Relaxed structures from a DFT study of Ti substituting for Ni at the (110) twin boundary in MnP-type NiSi

They can include metastable forms and reference structures, such as a clean host or a free molecule. Learned potentials proposed many of the starting structures, and made any amorphous part.

A slab (71 Ni, 72 Si and 1 Ti atoms), relaxed in r2SCAN with the first 24 atoms held:
144
Lattice="5.5689 6.1081 0 -5.5689 6.1081 0 0 0 37.12" pbc="T T F"
Si -1.821 2.359 17.306
Si -1.821 8.467 17.306
Ni 0.339 1.717 17.931
Ni -2.386 4.613 17.909
Ni 3.183 4.613 17.909
Ni 0.339 7.825 17.931
Si 1.032 3.9 18.268
Si 1.032 10.008 18.268
Si -3.737 6.305 18.835
Si 1.832 6.305 18.835
Ni -0.304 5.476 19.248
Ni -3.089 8.527 19.225
Ni 2.48 8.527 19.225
Ni -0.304 11.584 19.248
Si -0.96 3.261 19.644
Si -0.96 9.369 19.644
Si -1.754 6.962 20.218
Si 3.815 6.962 20.218
Ni -2.452 4.786 20.535
Ni 3.117 4.786 20.535
Ni 0.395 1.574 20.56
Ni 0.395 7.682 20.56
Si -4.607 5.432 21.175
Si 0.962 5.431 21.175
Si -1.38 5.207 6.054
Ti -2.275 7.549 6.252
Si 4.019 5.82 6.51
Ni 0.173 6.742 6.797
Ni 0.463 0.713 6.918
Ni -2.466 3.435 6.879
Ni 3.186 3.763 7.022
Si 0.905 8.846 7.047
Si 1.023 2.85 7.088
Si -3.55 5.325 7.395
Si 1.69 5.3 7.494
Ni 2.45 7.383 8.039
Ni -0.199 10.613 8.002
Ni -0.366 4.441 8.051
Ni -3.135 7.626 8.421
Si -0.999 6.753 8.61
Si 4.639 6.797 8.664
Si -1.891 3.02 9.003
Si -1.671 9.199 9.02
Ni 3.133 5.281 9.409
Ni 0.323 2.346 9.498
Ni -2.44 5.293 9.531
Ni 0.414 8.428 9.469
Si 0.949 4.559 9.937
Si 0.971 10.676 9.945
Si 1.904 6.994 10.346
Si -3.757 6.962 10.49
Ni 2.471 3.114 10.841
Ni -0.319 6.253 10.847
Ni 5.213 6.252 10.87
Ni 2.445 9.253 10.94
Si -0.953 2.404 11.396
Si -0.895 8.492 11.391
Si 3.698 4.836 11.734
Si -1.843 4.856 11.784
Ni 0.357 4.104 12.219
Ni 0.349 10.217 12.247
Ni 3.125 7.094 12.329
Ni -2.424 7.105 12.353
Si -4.646 6.369 12.797
Si 0.935 6.367 12.765
Si 1.862 2.714 13.149
Si 1.853 8.813 13.185
Ni -0.331 1.984 13.681
Ni -3.112 4.964 13.712
Ni 2.455 4.96 13.69
Ni -0.324 8.082 13.679
Si -0.915 4.238 14.14
Si -0.927 10.343 14.138
Si -1.827 6.653 14.617
Si 3.729 6.66 14.601
Ni -5.22 5.937 15.044
Ni 0.359 5.938 15.041
Ni -2.427 2.815 15.079
Ni -2.431 8.917 15.063
Si 0.948 2.056 15.613
Si 0.948 8.165 15.613
Si -3.677 4.533 15.97
Si 1.896 4.531 15.962
Ni -0.314 3.789 16.37
Ni -0.32 9.897 16.372
Ni -3.122 6.76 16.521
Ni 2.447 6.758 16.52
Si -0.883 6.074 17.006
Si 4.681 6.076 17.002
Si 1.898 3.034 21.468
Si 1.898 9.141 21.464
Ni -0.345 9.834 21.949
Ni -0.342 3.722 21.954
Ni -3.105 6.86 22.112
Ni 2.464 6.858 22.114
Si -0.888 1.493 22.509
Si -0.892 7.606 22.507
Si -1.834 5.13 22.861
Si 3.731 5.13 22.863
Ni -2.434 2.897 23.428
Ni -5.214 5.884 23.413
Ni 0.351 5.886 23.407
Ni -2.435 9.012 23.433
Si 0.957 9.73 23.846
Si 0.956 3.628 23.857
Si -3.708 7.316 24.346
Si 1.841 7.322 24.348
Ni -0.327 1.935 24.762
Ni -3.107 5.064 24.78
Ni 2.449 5.073 24.788
Ni -0.336 8.043 24.762
Si -0.927 5.799 25.329
Si 4.63 5.814 25.324
Si -1.872 3.332 25.681
Si -1.864 9.456 25.687
Ni 0.352 4.067 26.102
Ni 0.364 10.199 26.065
Ni -2.422 7.21 26.245
Ni 3.11 7.2 26.243
Si 0.938 1.82 26.726
Si 0.856 7.932 26.759
Si -3.711 5.465 27.06
Si 1.812 5.484 27.079
Ni 2.466 3.22 27.64
Ni -0.354 6.196 27.633
Ni 5.279 6.205 27.604
Ni 2.429 9.314 27.605
Si -0.908 10.111 27.937
Si -0.951 3.931 27.973
Si 3.755 7.586 28.537
Si -1.961 7.529 28.648
Ni 0.319 2.301 28.912
Ni -2.416 5.352 28.889
Ni 3.141 5.408 28.886
Ni 0.242 8.438 28.97
Si 1.057 6.26 29.499
Si -4.328 6.41 29.492
Si 1.7 3.821 29.845
Si 1.726 9.998 29.889
Ni -0.249 10.915 29.945
Ni -0.302 4.639 30.009
Ni 2.339 7.876 30.173
Si -1.691 9.289 30.281
Si -1.544 3.023 30.611

A slab (72 Ni and 72 Si atoms), relaxed in r2SCAN with the first 24 atoms held:
144
Lattice="5.5689 6.1081 0 -5.5689 6.1081 0 0 0 37.12" pbc="T T F"
Si -1.821 2.359 17.306
Si -1.821 8.467 17.306
Ni 0.339 1.717 17.931
Ni -2.386 4.613 17.909
Ni 3.183 4.613 17.909
Ni 0.339 7.825 17.931
Si 1.032 3.9 18.268
Si 1.032 10.008 18.268
Si -3.737 6.305 18.835
Si 1.832 6.305 18.835
Ni -0.304 5.476 19.248
Ni -3.089 8.527 19.225
Ni 2.48 8.527 19.225
Ni -0.304 11.584 19.248
Si -0.96 3.261 19.644
Si -0.96 9.369 19.644
Si -1.754 6.962 20.218
Si 3.815 6.962 20.218
Ni -2.452 4.786 20.535
Ni 3.117 4.786 20.535
Ni 0.395 1.574 20.56
Ni 0.395 7.682 20.56
Si -4.607 5.432 21.175
Si 0.962 5.431 21.175
Si -1.37 5.348 6.096
Ni -2.429 7.233 6.39
Si 3.982 5.812 6.508
Ni 0.224 6.819 6.825
Ni 0.435 0.699 6.899
Ni -2.408 3.53 6.888
Ni 3.204 3.699 6.958
Si 1.093 2.81 7.097
Si 0.995 8.938 7.071
Si -3.586 5.34 7.464
Si 1.729 5.285 7.468
Ni -0.324 4.462 8.032
Ni 2.482 7.394 8.008
Ni -0.22 10.643 8.03
Ni -3.198 7.605 8.488
Si -1.06 6.77 8.569
Si 4.661 6.816 8.664
Si -1.866 3.032 8.998
Si -1.717 9.206 9
Ni 3.144 5.304 9.418
Ni 0.39 8.418 9.41
Ni 0.31 2.378 9.548
Ni -2.434 5.288 9.536
Si 0.953 4.594 9.93
Si 0.962 10.67 9.959
Si 1.891 7.014 10.328
Si -3.758 6.968 10.515
Ni 2.469 3.13 10.842
Ni -0.325 6.272 10.846
Ni 5.216 6.252 10.874
Ni 2.438 9.26 10.929
Si -0.964 2.409 11.413
Si -0.889 8.505 11.376
Si 3.702 4.839 11.735
Si -1.845 4.869 11.781
Ni 0.354 4.105 12.215
Ni 3.118 7.096 12.318
Ni 0.349 10.225 12.261
Ni -2.42 7.119 12.362
Si -4.643 6.372 12.807
Si 0.929 6.369 12.758
Si 1.855 2.718 13.152
Si 1.853 8.815 13.181
Ni -0.333 1.984 13.686
Ni -3.111 4.965 13.716
Ni 2.45 4.961 13.682
Ni -0.324 8.087 13.676
Si -0.915 4.238 14.137
Si -0.932 10.347 14.143
Si -1.824 6.654 14.618
Si 3.724 6.66 14.598
Ni -5.222 5.936 15.049
Ni 0.359 5.94 15.037
Ni -2.428 2.815 15.077
Ni -2.433 8.917 15.061
Si 0.947 2.057 15.616
Si 0.948 8.167 15.611
Si -3.677 4.532 15.972
Si 1.896 4.534 15.959
Ni -0.315 3.791 16.371
Ni -0.321 9.897 16.373
Ni -3.122 6.76 16.521
Ni 2.446 6.759 16.519
Si -0.882 6.074 17.003
Si 4.679 6.076 17.004
Si 1.898 3.033 21.468
Si 1.898 9.141 21.465
Ni -0.344 9.833 21.949
Ni -0.342 3.721 21.954
Ni -3.105 6.859 22.112
Ni 2.464 6.858 22.114
Si -0.888 1.492 22.51
Si -0.892 7.606 22.507
Si -1.833 5.129 22.861
Si 3.732 5.129 22.863
Ni -2.434 2.896 23.428
Ni -5.214 5.883 23.414
Ni 0.352 5.886 23.407
Ni -2.435 9.012 23.433
Si 0.957 9.729 23.846
Si 0.956 3.628 23.858
Si -3.708 7.316 24.346
Si 1.842 7.321 24.349
Ni -0.327 1.934 24.763
Ni -3.107 5.063 24.78
Ni 2.449 5.072 24.787
Ni -0.335 8.043 24.762
Si -0.927 5.799 25.329
Si 4.63 5.813 25.324
Si -1.872 3.331 25.682
Si -1.863 9.455 25.687
Ni 0.352 4.066 26.103
Ni 0.364 10.198 26.065
Ni -2.422 7.209 26.245
Ni 3.11 7.199 26.244
Si 0.938 1.819 26.726
Si 0.857 7.931 26.76
Si -3.71 5.464 27.061
Si 1.812 5.484 27.078
Ni 2.466 3.22 27.639
Ni -0.354 6.196 27.633
Ni 5.279 6.204 27.604
Ni 2.43 9.314 27.606
Si -0.909 10.11 27.938
Si -0.95 3.93 27.973
Si 3.757 7.586 28.539
Si -1.962 7.528 28.648
Ni 0.32 2.301 28.913
Ni -2.416 5.351 28.891
Ni 3.141 5.408 28.885
Ni 0.242 8.437 28.97
Si 1.058 6.26 29.499
Si -4.328 6.409 29.493
Si 1.702 3.821 29.845
Si 1.724 9.998 29.889
Ni -0.251 10.916 29.945
Ni -0.3 4.639 30.01
Ni 2.34 7.877 30.173
Si -1.688 9.285 30.284
Si -1.548 3.028 30.612
